compound  symmetry  system  theory  remark  CBM depth below vacuum [eV]  experiment
1T-HfSe2  P-3m1  sheet, 3 layers  PBE0@PBE  -  4.44  -
HfZrS4  C2/m  sheet, 3 layers  PBEsol  -  5.45  -
ordered Mg0.5Zn0.5O  R3m, no. 160  (11-20) face, film thickness 4.9 Å  HSE06@PBE  -  3.24  -
AlVC2  P63mc  (10-10) surface, 5.7 Å film  PBEsol  -  4.85  -
Rb2SiBrI5  I4mm, no. 107  (1 0 0) face, film thickness 3.9 Å  PBEsol  -  4.49  -
GeS2 (germanium disulfide)  P3_221, no. 154  (10-10) face, film thickness 11.5 Å  HSE06  -  3.83  -
SrCdSbF  P4/nmm  (100) surface, 6.6 Å film  PBEsol  -  3.00  -
orthorhombic perovskite scandium aluminate  -  (0 0 1) face, film thickness 9.8 Å  PBE  -  2.87  -
InAlNSb  P3m1, no. 156  (11-20) face, film thickness 5.9 Å  r²SCAN+SOC  -  4.80  -
low cristobalite (silica)  -  (0 0 1) face, film thickness 5.3 Å  PBEsol  -  4.36  SiO2 (amorphous): electron affinity = 0.9 eV (300 K, approximate)
TiSiO4 (titanium orthosilicate)  P2/c, no. 13  (0 0 1) face, film thickness 4.5 Å  PBEsol  -  4.40  -
ordered Mg0.5Hg0.5Se  P3m1, no. 156  (11-20) face, film thickness 6.4 Å  WC  -  3.97  -
BiSbTe3  R3m, no. 160  sheet, layer count 1  HSE06@PBE  doubtful  4.02  -
orthorhombic ZnGeN2  Pna21  (010) surface, 9.6 Å film  PBEsol+D3  -  4.44  -
NbNO  I4_1md, no. 109  (1 0 0) face, film thickness 5.9 Å  HSE06@PBE  -  4.33  -
LiBaBi  P-6m2  (11-20) surface, 12.1 Å film  PBEsol  -  2.92  -